Simulation summary

DFT-r2SCAN predicts that the In<sub>2</sub>YBa (110) surface [P4/mmm] (5.5 Å slab) has a work function of 3.0 eV.
DFT-HSE06 predicts that a neutral O<sub>i</sub> center in Ga<sub>8</sub>P<sub>3</sub>As<sub>5</sub> [R3m] (48-atom supercell) has a theoretical maximum gap around the Fermi energy of 1.626 eV and a theoretical ε(lowest unoccupied) − ε(highest occupied) of 1.626 eV.
DFT-PBEsol predicts that InPd<sub>2</sub>Zr<sub>2</sub>Sb [I-42d] (remark: doubtful) has a CBM effective mass of 0.50 mₑ.
SCAN+rVV10 gives CrWMoNbN<sub>2</sub> [P4mm] a N(E) within ~0.4 eV of E<sub>F</sub> of 0.319 states/eV per atom, a spin polarization P close to the Fermi level of 4.62 % and a maximum site-projected spin moment of 2.093 Bohr magnetons.
DFT-r2SCAN predicts that PbSnFeLiO<sub>6</sub> [R3] (remark: doubtful: the run may have ended in a false, metastable or unconverged electronic or spin state) has a N(E) within ~0.4 eV of E<sub>F</sub> of 0.229 states/eV per atom, a spin polarization P close to the Fermi level of -44.43 % and a maximum site-projected spin moment of 1.537 Bohr magnetons.
DFT-HSE06 gives a film, in (100) orientation, of PdNb (~9 Å thick, indexed on the ordered crystal's axes) a work function of 4.4 eV.
DFT-r2SCAN predicts that Ni<sub>2</sub>CuV<sub>18</sub>P<sub>3</sub> [P3] has a formation energy of -0.4 eV/atom.
LC-ωPBE gives a neutral Vac<sub>Cd</sub> center in CdFrCl<sub>3</sub> [Pm-3m] (40-atom supercell) a theoretical maximum gap around the Fermi energy of 4.853 eV and a maximum site-projected spin moment of 0.170 Bohr magnetons.
Measurements on Sn (I41/amd) find a mean surface energy of 0.673 J/m² (at melting point, in vacuum, zero creep). MS0 predicts that the hexagonal close-packed tin (0001) surface (10.7 Å slab) has a specific surface energy of 0.4 J/m2.
DFT (LDA) predicts that the InZnAsSe (11-20) surface [R3m] (12.5 Å slab) (remark: doubtful: it includes the strain energy of another functional's geometry) has a specific surface energy of 0.6 J/m2.
SevenNet-l3i5 (machine-learned potential) gives Lu<sub>2</sub>Y<sub>6</sub>O [Fm-3m] a cell volume per atom of 28 Å^3/atom.
DFT (LDA) gives CaSbO<sub>4</sub> [P-1] (remark: doubtful) a hole effective mass (harmonic mean over directions) of 8.463 mₑ.
DFT-r2SCAN gives a Li<sub>Ga</sub> center (site 2 of 2) in SnGa<sub>3</sub>Ag<sub>12</sub> [P4/mmm] (1-in-6 replacement) a substitutional energy of -0.7 eV.
DFT-HSE06 gives the (010) surface of Sc4GaN5 [Immm] (8.9 Å film) a valence band maximum below the vacuum level of 4.4 eV.
DFT-PBEsol gives Fe6Co [I4/mmm] an incompressibility of 217 GPa.
DFT-r2SCAN gives NiPtCa<sub>2</sub>N [P4/mmm] a unit-cell parameter a of 4.969 Å and a unit-cell edge length c of 3.502 Å.
DFT-r2SCAN gives K4Sc2In2PO7 [Cm] (close pair) a defect–defect interaction energy (negative if attractive) of -2.050 eV.
HSE06+D3(BJ) predicts that a two-dimensional crystal of V<sub>2</sub>CuF<sub>12</sub> [P-1] (1 ML) has an electron affinity χ of 6.6 eV.
optPBE-vdW gives a neutral Ne interstitial in Y2Zn3Ge [Fmmm] (36-atom cell) a N(E) within ~0.4 eV of E<sub>F</sub> of 0.487 states/eV per atom.
PBEsol+SOC gives the Pt<sub>2</sub>Co (001) surface [I4<sub>1</sub>/amd] (5.7 Å slab) a total magnetic moment per atom of 0.9 μB/atom.
SOGGA predicts that the NiPS (010) surface [P2<sub>1</sub>/c] (5.5 Å slab) (remark: doubtful: it includes the strain energy of another functional's geometry) has a specific surface energy of 0.9 J/m2.
PET-MAD-S 1.6 (machine-learned potential) predicts that the Mo<sub>4</sub>V (001) surface [C2/m] (5.3 Å slab) has a specific surface energy of 3.3 J/m2.
DFT-r2SCAN gives a neutral Vac<sub>Li</sub> center in B3 lithium chloride (chlorine-rich, 54 atoms/cell) an E<sub>form</sub> of 1.4 eV.
SCAN+rVV10 predicts that Bi<sub>2</sub>SbAs<sub>5</sub>Te<sub>6</sub> [Pm] (remark: doubtful: it relaxed to a cell whose proportions differ from the given one's by over 8%) has a formation energy of 0.0 eV/atom.
DFT-r2SCAN gives a neutral Vac<sub>S</sub> center (2-fold site) in Bi<sub>2</sub>MnGeS<sub>6</sub> [R3] (30-atom supercell) (remark: not the ground state; doubtful: the cells may differ in a second way, such as a distortion that only some of them made, so their differences needn't come from the stated change) a total spin magnetic moment of the cell of 13 Bohr magnetons and a maximum site-projected spin moment of 4.289 Bohr magnetons.
HISS predicts that PdFeSb<sub>4</sub> [P2<sub>1</sub>/c] has a theoretical electronic band gap of 0.0 eV.
TASK gives a Ge<sub>B</sub> center in Ca<sub>3</sub>BSbO<sub>3</sub> [P6<sub>3</sub>/mmc] (1-in-6 replacement) a theoretical maximum gap around the Fermi energy of 2.459 eV and a theoretical ε(lowest unoccupied) − ε(highest occupied) of 0.568 eV.
DFT-r2SCAN predicts that Ga<sub>2</sub>InAsSb<sub>2</sub> [Cm] has a formation energy of -0.3 eV/atom.
DFT-r2SCAN predicts that Mg3Pt4Cd [Fmmm] has a N(E) within ~0.4 eV of E<sub>F</sub> of 0.228 states/eV per atom.
DFT-r2SCAN gives a P<sub>C</sub> center (site 1 of 2) in VNb<sub>2</sub>CN<sub>2</sub> [Pm] (1-in-4 replacement) a N(E) within ~0.4 eV of E<sub>F</sub> of 0.448 states/eV per atom.
DFT-r2SCAN predicts that Sn2Pt2SSe7 [Cm] has a CBM effective mass of 0.47 mₑ.
rMS-RPBEl predicts that PtNb<sub>6</sub>Ge [Pm-3] has a N(E) within ~0.4 eV of E<sub>F</sub> of 1.184 states/eV per atom.